DFT results

α-cristobalite SiO2(101) with OSiMe3 and OH coverages of 2.4 and 2.4 nm⁻², C atom (in C3H6O2; bonded to 2 H and 2 C) of reacted EtCOOH (turned into C4H9O2 (with CH3 from the slab, on Si)), coverage = 0.61/nm2 by r²SCAN on r²SCAN+rVV10 geometries (remark: one of several forms of this termination; other products may be lower) → ground-state QTAIM charge of C 0.04 e, C Bader charge (core-hole state, incl. hole charge) -1.08 e, number of electrons gained by the adsorbate on core-hole formation from Bader analysis, which overestimates the charge transfer 0.22